Calculated properties

Compound, Space group, System, Theory, Remark, Result
TiSiO4, "Cmmm, #65", -, PBEsol, doubtful: it includes the strain energy of another functional's geometry, E_f -2.92 eV per atom
BaSeO3, "P21/m, #11", "(100) surface, 8.9 Å film", PBEsol, -, average nearest-neighbor distance 1.905 angstrom; film thickness t from the outermost nuclear positions 7.371 angstrom; smallest interatomic separation 1.702 angstrom